Simulation summary

formula  symmetry  system  theory  remark  result
ordered PtSe$_{1.5}$Te$_{0.5}$  P3m1  neutral vacancy on the Pt sublattice (VPt) (site 2 of 4), 36-atom supercell, elemental reference states  rVV10  -  formation energy 1.91 eV
GeNbNi  Pnma  (0 1 0)-oriented surface, thickness t = 3.7 Å  r2SCAN+rVV10  -  work function 4.49 eV
F$_{6}$HgLiRb  P312  (11$\bar{2}$0)-oriented surface, thickness t = 5.4 Å  PBEsol  -  mean distance to the nearest neighbour 1.994 Å; distance between the film's outermost nuclei 4.914 Å; shortest distance between two atoms 1.794 Å
Cr$_{2}$O$_{6}$Te  -  film with its surfaces parallel to the (001) planes, approx. thickness 9 Å, S instead of the outermost O  HSE12s  -  magnetic moment 0.44 μB per atom
IrTiV$_{2}$  F$\bar{4}$3m  (1 1 0)-oriented surface, thickness t = 4.3 Å  r2SCAN  -  surface energy 2.59 J/m²
Rb2NaP  P63/mmc  (10-10) surface, 13.7 Å film  r2SCAN  -  electron affinity 2.19 eV
PtS$_{3}$TeZr  P3m1  Fe incorporated on the Pt sublattice (FePt), 1 out of 4  mTASK  -  net spin moment of the cell 4 μB; largest spin moment on one atom 3.702 μB
ceria (CeO$_{2}$)  Fm$\bar{3}$m  K incorporated on the Ce sublattice (KCe), 1 out of 8  r2SCAN  -  net spin moment of the cell 3.002 μB; largest spin moment on one atom 0.226 μB
MAX-phase CGaTi$_{2}$  -  Pb incorporated on the Ti sublattice (PbTi), 1 out of 16  SOGGA  -  substitution energy 4.89 eV
Ge$_{2}$Pd$_{6}$S  P31m  -  r2SCAN  -  lattice constant a 6.876 Å; lattice constant c 3.286 Å
Cd$_{2}$Mg$_{2}$STe$_{3}$  Cm  (0 1 0)-oriented surface, thickness t = 4.4 Å  HISS  -  calculated smallest direct gap 3.623 eV
Nb$_{2}$Pd$_{9}$Sb  P4/mmm  Cr incorporated on the Nb sublattice (CrNb), 1 out of 4  r2SCAN  -  lattice constant a 3.958 Å; lattice constant c 11.93 Å; mean distance from the doped site to its 12 nearest neighbours 2.787 Å; change in volume per atom -0.888 %
Si$_{3}$Y  I4/mmm  Ti incorporated on the Y sublattice (TiY) (17-fold site), 1 out of 8  MACE-MPA-0 (machine-learned potential)  -  substitution energy 1.36 eV
ZrTiPd2  P4/mmm  (110) surface, 10.8 Å film  SevenNet-l3i5 (machine-learned potential)  -  surface energy 1.09 J/m²
AgAs$_{2}$  P2$_{1}$/c  (0 0 1)-oriented surface, thickness t = 15.4 Å  sX-LDA  -  calculated band gap 0.27 eV
Hf$_{2}$NiSi$_{2}$  C2/m  (0 1 0)-oriented surface, thickness t = 5.8 Å  r2SCAN+rVV10  -  density of states within about 0.2 eV of the Fermi level 0.754 states/eV per atom
C$_{8}$CrTa$_{4}$WZr$_{2}$  P$\bar{1}$  -  r2SCAN+rVV10  -  density of states within about 0.4 eV of the Fermi level 0.297 states/eV per atom; spin polarisation near the Fermi level -1.86 %; largest spin moment on one atom 2.380 μB
Ag2Zn2AlGaSe6  P1  -  PBEsol  -  bulk modulus 61 GPa
ScHf3Pt2  Pmc21  -  r2SCAN  -  formation energy -0.93 eV per atom
AgSn2Sb  R-3m  Bi substituting for Sn, 1 in 14  PET-OMAD-S (machine-learned potential)  -  substitution energy 0.07 eV
NpIr2Si2  P4/nmm  -  PBEsol+SOC  not the ground state  magnetic moment 0.58 μB per atom
Y2CrMoCSi2  Cm  -  PBEsol  -  formation energy -0.64 eV per atom
H$_{3}$MgNi$_{2}$  Cmce  (1 1 0)-oriented surface, thickness t = 6.0 Å  r2SCAN+rVV10  -  density of states within about 0.2 eV of the Fermi level 0.280 states/eV per atom
NiInSn  F-43m  -  HSE06  -  calculated band gap 0.00 eV
L12 MgPt$_{3}$  -  (1 1 1)-oriented surface, thickness t = 11.3 Å  r2SCAN+SOC  -  surface energy 1.61 J/m²
BFe$_{6}$In$_{2}$  P$\bar{6}$2m  -  HSE06  -  density of states within about 0.4 eV of the Fermi level 0.248 states/eV per atom; spin polarisation near the Fermi level -1.09 %; largest spin moment on one atom 3.066 μB
AsGaIn$_{4}$P$_{4}$  I$\bar{4}$m2  -  vdW-DF2  -  hole mass (harmonic mean over directions) 0.071 m_e
RhBiS2  R-3m  Cl substituting for S, 1 in 14  PBEsol  -  substitution energy 0.20 eV
Al$_{3}$CuY$_{2}$  P6$_{3}$/mmc  (10$\bar{1}$0)-oriented surface, thickness t = 14.3 Å  HSE06  doubtful: it includes the strain energy of another functional's geometry  surface energy 1.32 J/m²
AlCr$_{3}$FeMgO$_{8}$  R3m  neutral H in an interstitial position (H$_\text{i}$), supercell size: 28 atoms  vdW-DF-C09  not the ground state  density of states within about 0.4 eV of the Fermi level 0.233 states/eV per atom; spin polarisation near the Fermi level -98.23 %; net spin moment of the cell 25 μB; largest spin moment on one atom 3.449 μB
BaSrLaO3  C2/c  -  TM  doubtful: it includes the strain energy of another functional's geometry  energy of mixing from Ba2LaO3 and Sr2LaO3 in the Immm structure 7.043 meV/atom
BeCu$_{2}$GeSe$_{4}$  I$\bar{4}$2m  Sb incorporated on the Se sublattice (SbSe), 1 out of 16  PBEsol+D3(BJ)  -  density of states within about 0.4 eV of the Fermi level 0.242 states/eV per atom